DFT results

We ran HSE06 ΔSCF on r2SCAN+rVV10 geometries on a surface Ge atom (bonded to 3 Ge, and to Mg of the adsorbate; 0.3 Å below the adsorbate-free surface's top heavy atom) beside intact adsorbed MgCp2 on bare Ge(100) in the p(2×2) buckled-dimer reconstruction (at a coverage of 0.78/nm²) (remark: its lab check passed, but had no case like this; partly dissociated, with a bond stretched by over 18%; a 3p hole stands in for the 3d one) and found that its Ge 3d5/2 core-level binding energy (CLBE, from the surface's pre-adsorption vacuum level, aligned to one measured peak) is 33.40 eV and its XPS chemical shift of Ge 3d5/2 from the substrate component is -0.42 eV.